DFT results

Task: estimate the rVV10 result for a neutral vacant sulfur site (next to 2 Cu and 1 S) in CuAgS6 [P-1, #2] (periodic cell with 32 atoms).
Answer: electronic DOS in a window of about ±0.4 eV centered on the Fermi energy 0.350 states/eV per atom

Q: What does rVV10 give for Al3Ru2 [I4/mmm, #139]?
A: The electronic DOS in a window of about ±0.4 eV centered on the Fermi energy is 0.342 states/eV per atom.

Task: estimate the SCAN result for Ir substituting for Rh (next to 1 P) in Rh2Ni2AsP [P4mm] (1 in 8).
Answer: electronic DOS in a window of about ±0.4 eV centered on the Fermi energy 0.209 states/eV per atom

Task: estimate the WC result for nitrogen replacing carbon in Fe3C [R-3c, #167] (1 in every 8 substituted).
Answer: electronic DOS in a window of about ±0.4 eV centered on the Fermi energy 0.940 states/eV per atom, spin polarization P close to the Fermi level -30.78 %, total spin moment per cell 40.44 μB and largest on-site spin moment 1.739 μB

Task: estimate the LAK result for SnInSb [P3m1, #156].
Answer: electronic DOS in a window of about ±0.4 eV centered on the Fermi energy 0.374 states/eV per atom

Q: What does HSE give for a neutral V-on-Cr antisite in V2CrMn [Fm-3m] (32-atom cell)?
A: The electronic DOS in a window of about ±0.4 eV centered on the Fermi energy is 0.548 states/eV per atom.

Q: What does rMS-RPBEl give for gallium replacing tin in full-Heusler SnCo2Mn (dopant: Ga, 12.5%)?
A: The electronic DOS in a window of about ±0.4 eV centered on the Fermi energy is 0.476 states/eV per atom, the spin polarization P close to the Fermi level is 44.30 %, the total spin moment per cell is 39.5 μB and the largest on-site spin moment is 3.355 μB.

Task: estimate the GGA-PBEsol result for VTi4Ge3 [I4/mcm, #140].
Answer: electronic DOS in a window of about ±0.4 eV centered on the Fermi energy 0.873 states/eV per atom, G_VRH 83.89 GPa, polycrystalline Young's modulus (Hill) 213.1 GPa, elastic tensor component C11 301.4 GPa, elastic tensor component C12 107.1 GPa and elastic tensor component C13 75.43 GPa

Task: estimate the r²SCAN+SOC result for MoPt2-type Pt2W.
Answer: electronic DOS in a window of about ±0.4 eV centered on the Fermi energy 0.501 states/eV per atom

Q: What does r²SCAN+rVV10 give for CaPd7 [Fm-3m]?
A: The electronic DOS in a window of about ±0.4 eV centered on the Fermi energy is 1.099 states/eV per atom.

Task: estimate the DFT-LDA result for a neutral vacant zinc site in ZnNi4U [F-43m, #216] (periodic cell with 24 atoms).
Answer: electronic DOS in a window of about ±0.4 eV centered on the Fermi energy 1.299 states/eV per atom

Task: estimate the MS-B86bl result for Mn4TiHf [F-43m, #216] (remark: doubtful).
Answer: electronic DOS in a window of about ±0.4 eV centered on the Fermi energy 0.881 states/eV per atom, spin polarization P close to the Fermi level 23.99 % and largest on-site spin moment 1.124 μB

Task: estimate the r²SCAN+SOC result for silicon replacing tin in L12 SnPt3 [Pm-3m, #221] (dopant: Si, 25%).
Answer: electronic DOS in a window of about ±0.4 eV centered on the Fermi energy 0.293 states/eV per atom

Q: What does HSE give for a neutral vacant tantalum site in V2Nb3TaC3 [P3m1, #156] (periodic cell with 36 atoms)?
A: The electronic DOS in a window of about ±0.4 eV centered on the Fermi energy is 0.341 states/eV per atom.

Q: What does r²SCAN+rVV10 give for cadmium replacing silver in AgPt2Mg4 [R-3m, #166] (1 in every 4 substituted)?
A: The electronic DOS in a window of about ±0.4 eV centered on the Fermi energy is 0.327 states/eV per atom.

Task: estimate the r²SCAN result for V4AlC2 [Cmcm].
Answer: electronic DOS in a window of about ±0.4 eV centered on the Fermi energy 0.594 states/eV per atom

Q: What does HSE give for the neutral oxygen interstitial in ZnMg3Ba2 [R-3m, #166] (periodic cell with 24 atoms)?
A: The electronic DOS in a window of about ±0.4 eV centered on the Fermi energy is 0.702 states/eV per atom.

Q: What does HSE06+D3(BJ) give for a neutral tantalum antisite on the niobium site in WNb2TaS8 [Imm2, #44] (periodic cell with 24 atoms) (remark: doubtful: the cells may differ in a second way, such as a distortion that only some of them made, so their differences needn't come from the stated change)?
A: The electronic DOS in a window of about ±0.4 eV centered on the Fermi energy is 0.370 states/eV per atom.

Q: What does r²SCAN give for the neutral boron interstitial in GaTi3N2 [P6_3/mmc, #194] (periodic cell with 48 atoms)?
A: The electronic DOS in a window of about ±0.4 eV centered on the Fermi energy is 0.422 states/eV per atom.

Q: What does GGA-PBEsol give for In3AlN2P2 [Pmm2]?
A: The electronic DOS in a window of about ±0.4 eV centered on the Fermi energy is 0.097 states/eV per atom.

Q: What does GGA-PBEsol give for a neutral vacant lanthanum site in RhLaSi2 [P2_1/m, #11] (periodic cell with 32 atoms)?
A: The electronic DOS in a window of about ±0.4 eV centered on the Fermi energy is 0.491 states/eV per atom.

Q: What does GGA-PBEsol give for Zr2SnSTe4Se [Cm, #8]?
A: The electronic DOS in a window of about ±0.4 eV centered on the Fermi energy is 0.461 states/eV per atom, the G_VRH is 12.02 GPa, the polycrystalline Young's modulus (Hill) is 31.17 GPa, the highest zone-center phonon frequency of the computed cell is 290.1 cm-1, the isotropic Poisson ratio (VRH) is 0.297 and the longitudinal wave velocity of the polycrystalline aggregate is 2.615 km/s.

Task: estimate the HSE result for Ti2Sb2TeSe [Imm2].
Answer: electronic DOS in a window of about ±0.4 eV centered on the Fermi energy 0.179 states/eV per atom

Q: What does OFR2 give for a neutral molybdenum antisite on the titanium site (site 1 of 2) in Mo3NbTi4C4 [R3m, #160] (periodic cell with 24 atoms)?
A: The electronic DOS in a window of about ±0.4 eV centered on the Fermi energy is 0.787 states/eV per atom.